{"formula": "Ge4 Mo1 V1", "sg": "P21/m", "case": "(1 0 0) surface, d_slab = 6.3 Å", "xc": "DFT (PBE)", "computed band gap Eg [eV]": 0.00}
{"formula": "Mo2 Ta1 W1", "sg": "Cmm2", "case": "(0 1 0) surface, d_slab = 9.1 Å", "xc": "DFT (PBEsol)", "N(E) within ~0.2 eV of EF [states/eV per atom]": 0.778}
{"formula": "A15 Mo3Os", "xc": "DFT (PBEsol)", "N(E) within ~0.4 eV of EF [states/eV per atom]": 0.956}
{"formula": "Ge3 N4", "case": "thin (0001)-oriented layer, ≈8 Å thick, N → Sb substitution at the outermost N sites", "xc": "r2SCAN meta-GGA", "electron affinity χ [eV]": 4.47}
{"formula": "La8O8TeSSe2", "sg": "C2/m", "xc": "SevenNet-0 (machine-learned potential)", "bulk modulus B0 [GPa]": 79}
{"formula": "HfTiSi4", "sg": "Amm2", "case": "neutral Ti vacancy, 30-atom cell, from the pure elements", "xc": "r2SCAN meta-GGA", "remark": "doubtful: it includes the strain energy of another functional's geometry", "E_f [eV]": 2.77}
{"formula": "Al2 Ga1 Sb3", "sg": "P3m1", "case": "neutral aluminum vacancy (site 3 of 4), 36-atom cell, μi = μi(pure element)", "xc": "r2SCAN meta-GGA", "remark": "doubtful", "E_f [eV]": 2.82}
{"formula": "Ni1 Si2", "sg": "Fm-3m", "case": "(1 1 1) surface, d_slab = 6.3 Å", "xc": "DFT (PBE)", "average nearest-neighbor distance [Å]": 2.328, "film thickness measured between the outermost atomic centers [Å]": 4.440, "minimum atomic pair distance r_min [Å]": 2.328}
{"formula": "ordered Mg0.8Zn0.2O", "sg": "Immm", "xc": "HSE06@PBE", "computed band gap Eg [eV]": 4.97}
{"formula": "Fe1 Sb3", "sg": "Im-3", "case": "neutral iron vacancy, 32-atom simulation cell", "xc": "DFT (PBE)", "average outward displacement of the defect's nearest neighbors [Å]": 0.053, "maximum change in position of a host atom [Å]": 0.131}
{"formula": "AlN", "sg": "R3m", "case": "Sn substituting for Al, under +2.25% of biaxial strain in the (111) plane, 1 in 16", "xc": "DFT (PBEsol)", "computed maximum gap around the Fermi energy [eV]": 2.959, "computed energy gap between occupied and unoccupied states [eV]": 0.000, "measured": "undoped AlN (wurtzite, P63mc): band gap 6.28 eV (300 K)"}
{"formula": "ScAlO3", "sg": "R3c", "case": "(11-20) surface, 5.1 Å film", "xc": "DFT (PBEsol)", "remark": "doubtful: it includes the strain energy of another functional's geometry", "γ_surf [J m⁻²]": 1.68}
{"formula": "fluorite-type PtAl2", "case": "(1 1 0) surface, d_slab = 6.3 Å", "xc": "PW91", "remark": "doubtful: it includes the strain energy of another functional's geometry", "γ_surf [J m⁻²]": 1.36}
{"formula": "Si2 Ta1 Y1", "sg": "Pmc21", "xc": "DFT (PBEsol)", "V/N [Å³ per atom]": 17.4}
{"formula": "Al3 As1 Ga3 P5", "sg": "Cm", "xc": "HSE06 hybrid DFT", "computed band gap Eg [eV]": 2.24}
{"formula": "ordered MgS0.5Se0.5", "sg": "P3m1", "case": "(11-20) surface, d_slab = 10.3 Å", "xc": "DFT (PBE)", "electron affinity χ [eV]": 3.29}
{"formula": "Hf2Pd", "sg": "I4/mmm", "case": "(110) surface, 4.6 Å film", "xc": "DFT (PBE)", "remark": "doubtful: it includes the strain energy of another functional's geometry", "γ_surf [J m⁻²]": 1.85}
{"formula": "O5 Ta2", "sg": "Cmmm", "case": "(0 1 0) surface, d_slab = 19.3 Å", "xc": "HSE06@PBE", "electron affinity χ [eV]": 3.97, "measured": "O5 Ta2 (phase not stated): electron affinity 3.2 eV"}
{"formula": "N1 Nb1 O1", "sg": "I41md", "case": "(1 1 0) surface, d_slab = 9.7 Å", "xc": "MACE-MPA-0 (machine-learned potential)", "γ_surf [J m⁻²]": 1.23}
{"formula": "ordered WSe0.25S1.75", "sg": "R3m", "case": "isolated sheet, 1-layer slab", "xc": "rev-vdW-DF2", "remark": "doubtful", "electron affinity χ [eV]": 3.79}
{"formula": "Ga1 In1 O4 Zn1", "sg": "R3m", "case": "neutral oxygen vacancy (next to 3 In and 1 Zn), 28-atom simulation cell", "xc": "DFT (PBEsol)", "average outward displacement of the defect's nearest neighbors [Å]": -0.097, "maximum change in position of a host atom [Å]": 0.270}
{"formula": "Mo1 S4 Ta1", "sg": "P-6m2", "case": "neutral molybdenum vacancy, 24-atom simulation cell", "xc": "rev-vdW-DF2", "average outward displacement of the defect's nearest neighbors [Å]": 0.045, "maximum change in position of a host atom [Å]": 0.060}
{"formula": "SrHBr", "sg": "P4/nmm", "case": "(100) surface, 8.4 Å film", "xc": "HSE06@PBE", "electron affinity χ [eV]": 1.30}
{"formula": "Cr1 O4 Ta1", "sg": "I41md", "case": "(1 1 0) surface, d_slab = 9.3 Å", "xc": "DFT (PBEsol)", "ionization potential [eV]": 5.98}
{"formula": "Cd6 S3 Se1 Te2", "sg": "P3m1", "case": "neutral sulfur vacancy (site 3 of 3), 36-atom cell, μi = μi(pure element)", "xc": "DFT-LDA", "remark": "doubtful", "E_f [eV]": 3.01}
{"formula": "Bi1 Pb1", "sg": "P21/m", "case": "(0 1 0) surface, d_slab = 17.9 Å", "xc": "DFT (PBEsol)", "N(E) within ~0.2 eV of EF [states/eV per atom]": 0.501}
{"formula": "Mg2SnSiN4", "sg": "P21", "xc": "MACE-MPA-0 (machine-learned potential)", "G_Hill [GPa]": 72.46, "VRH Young's modulus [GPa]": 184.8, "maximum phonon frequency at Γ (simulation cell) [1/cm]": 782.7}
{"formula": "Au1 Ge1 Li2", "sg": "F-43m", "case": "neutral lithium vacancy (next to 4 Au and 4 Li), 32-atom cell, μi = μi(pure element)", "xc": "LAK", "remark": "doubtful: it includes the strain energy of another functional's geometry", "E_f [eV]": 1.04}
{"formula": "F6 Li2 Pt1", "sg": "P42/mnm", "case": "(0 0 1) surface, d_slab = 13.7 Å", "xc": "DFT (PBEsol)", "γ_surf [J m⁻²]": 0.32}
{"formula": "ordered Hf0.5Zr0.5GeO4", "sg": "I-4", "case": "neutral germanium vacancy (site 1 of 2), 24-atom simulation cell", "xc": "DFT-LDA", "computed maximum gap around the Fermi energy [eV]": 3.286, "computed energy gap between occupied and unoccupied states [eV]": 0.068}
{"formula": "ordered MoS1.5Se0.5", "sg": "C2/m", "case": "isolated sheet, number of layers: 2", "xc": "DFT-LDA", "ionization potential [eV]": 5.69}
{"formula": "Fe3 Mn1 Ni1 Pt1", "sg": "P4mm", "case": "(1 1 0) surface, d_slab = 7.2 Å", "xc": "SevenNet-0 (machine-learned potential)", "γ_surf [J m⁻²]": 1.62}